hafnium indium gallium oxide Hf4InGaO2 in P-6m2 by DFT-LDA => volume 15.2 Å3/atom